Simulation summary

WC gives Cs2PdH4 (P4_2/mnm) (remark: doubtful: it includes the strain energy of another functional's geometry) a formation energy of -0.32 eV per atom. r2SCAN predicts that the (100) surface of Sc2Co2Si (Immm) (5.6 Å film) has a mean distance to the nearest neighbour of 2.383 Å, a distance between the film's outermost nuclei of 3.767 Å and a shortest distance between two atoms of 2.238 Å. r2SCAN gives Sc4PtNi2Au (10-10) (R-3m) (slab thickness = 3.9 Å) a surface energy of 1.50 J/m². r²SCAN+SOC gives Pd4Au5 (0 1 0) (Immm) (slab thickness = 8.5 Å) a work function of 4.88 eV. rev-vdW-DF2 predicts that HfTiSi (P4/nmm) has a density of states within about 0.2 eV of the Fermi level of 0.826 states/eV per atom. HSE06 predicts that a neutral vacancy on the Au sublattice (next to 2 Au, 8 Pd and 2 Sc) in Sc2Pd5Au5 (C2/m) (36-atom supercell) has a density of states within about 0.4 eV of the Fermi level of 0.258 states/eV per atom. r²SCAN+rVV10 predicts that a Pb substitutional on Ge (site 2 of 2) in ordered Sr0.5Ca0.5RhGe (P4mm) (doped with 25% lead) has a density of states within about 0.4 eV of the Fermi level of 0.573 states/eV per atom. PBEsol gives a neutral vacancy on the Hf sublattice in HfRhPdSn (F-43m) (32-atom supercell) a density of states within about 0.4 eV of the Fermi level of 0.606 states/eV per atom. HSE06 gives CsMgAgS2 (Cmme) a calculated band gap of 3.43 eV. r2SCAN predicts that a neutral Ga-on-In antisite in In2Ga3As3Sb2 (Cm) (30-atom cell, from the pure elements) has a formation energy of -0.09 eV. PBEsol predicts that the (001) surface of CoPt2 (Cmcm) (7.6 Å film) has a density of states within about 0.2 eV of the Fermi level of 1.383 states/eV per atom, a spin polarisation near the Fermi level of -50.38 % and a largest spin moment on one atom of 2.090 μB. r²SCAN+SOC gives In4GeS3 (1 0 0) (Pmmn) (slab thickness = 8.3 Å) a density of states within about 0.2 eV of the Fermi level of 0.384 states/eV per atom. HSE06 gives RbAlO2 (1 1 0) (I-42d) (slab thickness = 7.9 Å) a surface energy of 1.16 J/m². HSE06 gives the neutral Ga self-interstitial in ordered Ga0.625Al0.375P0.375As0.625 (P3m1) (48-atom supercell) (remark: doubtful: the moment doesn't fit the electron count, so bands are partly filled on this k-mesh) a calculated widest gap near the Fermi level of 1.417 eV, a calculated gap between filled and empty levels of 0.000 eV, a net spin moment of the cell of 0.500 μB and a largest spin moment on one atom of 0.046 μB. SCAN+rVV10 predicts that a S substitutional on O (4-fold site) in Co4B6O13 (I-43m) (1 in every 26 substituted) (remark: not the ground state) has a net spin moment of the cell of 24 μB and a largest spin moment on one atom of 2.684 μB. r2SCAN gives RhCo3Ni2 (11-20) (P3m1) (slab thickness = 5.1 Å) a work function of 4.44 eV. PBEsol predicts that neutral Nb on the Zr site in ZrNb2N3 (P-6m2) (48-atom supercell) has a density of states within about 0.4 eV of the Fermi level of 0.301 states/eV per atom. r2SCAN gives a neutral Fe vacancy (site 2 of 2) in LaFe2Si (R3m) (32-atom cell, from the pure elements) a formation energy of 0.90 eV. PET-OMAD-S (machine-learned potential) gives Rb2AgTaS4 (0 1 0) (Fddd) (slab thickness = 10.1 Å) a surface energy of 0.23 J/m². r2SCAN predicts that a neutral Ag vacancy (next to 11 Ag and 1 Sc) in ScAg8 (I4/mmm) (27-atom cell) has a mean outward shift of the defect site's first shell of neighbours of -0.030 Å and a largest shift of a host atom of 0.140 Å. r2SCAN gives a neutral vacancy on the Ti sublattice in CrTi2ZrN4 (I4/mmm) (32-atom supercell) a density of states within about 0.4 eV of the Fermi level of 0.380 states/eV per atom, a spin polarisation near the Fermi level of 13.94 %, a net spin moment of the cell of 10.83 μB and a largest spin moment on one atom of 2.838 μB. PBEsol predicts that UNiSb2 (P4/nmm) has a density of states within about 0.2 eV of the Fermi level of 1.942 states/eV per atom, a spin polarisation near the Fermi level of 75.19 % and a largest spin moment on one atom of 1.669 μB. r2SCAN predicts that Al substituting for Pt (site 4 of 4) in Fe3Pt5 (P2/m) (1 in 20) (remark: doubtful: it includes the strain energy of another functional's geometry) has a substitution energy of -0.91 eV. PBEsol predicts that Nb5Ga3 (1 0 1) (I4/mcm) (slab thickness = 4.5 Å) has a surface energy of 2.17 J/m². SOGGA gives CaNi4Sn6 (0 0 1) (I-42m) (slab thickness = 9.4 Å) (remark: doubtful: it includes the strain energy of another functional's geometry) a surface energy of 0.79 J/m². r2SCAN predicts that a neutral vacancy on the Al sublattice (next to 4 P) in In3Al3P5Sb (Cm) (36-atom supercell) has a mean outward shift of the defect site's first shell of neighbours of -0.043 Å and a largest shift of a host atom of 0.201 Å. LDA gives the (101) surface of Mg2Y3Sc (P4/mmm) (7.0 Å film) (remark: doubtful: it includes the strain energy of another functional's geometry) a surface energy of 1.13 J/m². PBEsol predicts that Co8Mn3AlGa4 (Pm-3m) has a volume of 11.2 Å³ per atom. rev-vdW-DF2 gives ordered ZrSe1.5Te0.5 (Cc) a mean distance from Zr to its 6 nearest neighbours of 2.750 Å. r2SCAN gives Ta2Mn3Si (10-10) (P6_3/mmc) (slab thickness = 12.5 Å) (remark: doubtful) a surface energy of 2.85 J/m². v2-sregTM predicts that Ag substituting for Mg in Mg4P6N12S (I-43m) (25% Ag) has a net spin moment of the cell of 0.973 μB and a largest spin moment on one atom of 0.264 μB. PBEsol predicts that AgGa2AsSe2 (I-4m2) has a shear modulus (Hill average) of 23.80 GPa, a Young's modulus (Hill average) of 63.34 GPa, an elastic constant C11 of 101.0 GPa, an elastic constant C12 of 30.99 GPa, an elastic constant C13 of 51.56 GPa and an elastic constant C33 of 91.20 GPa.